{"compound": "Rb4NaInLi2Te4", "space_group": "I-42m", "method": "HSE", "calculated smallest direct gap [eV]": 1.887, "hole effective mass (harmonic mean over directions) [m_0]": 0.652}
{"compound": "tetragonal InSc2BSb4", "space_group": "P-4m2", "method": "r²SCAN", "atomic volume [Å³/atom]": 30.7}